First-principles data

AgAlGeSe4 [I-4, no. 82] by r2SCAN → volume 25 Å³/atom
cubic hafnium(IV) nitride(310) surface [I-43d, no. 220] by r2SCAN → surface energy 2.3 J/m2
thionyl fluoride(100) surface [Pmn21, no. 31] by r2SCAN+rVV10 → ionization energy 8.4 eV
CuAsTe2 [Pnma] by HSE06+D3 → computed least direct gap 0.93 eV, density 6.51 g/cm³, energy above competing phases 56 meV/atom
NaLiYScSeS3 [R3m] by r2SCAN → density 3.35 g/cm³, energy above competing phases 27 meV/atom, cohesive energy 4.79 eV/atom
ScCoB2 [Pnma] by r2SCAN → energy of formation -0.7 eV/atom
ThRu3B [Pm-3m, no. 221] by r2SCAN → net moment 0.0 μB/atom
La3Ga3Cr2O12 [Ia-3d] by r2SCAN+U → density 6.03 g/cm³, energy above competing phases 7 meV/atom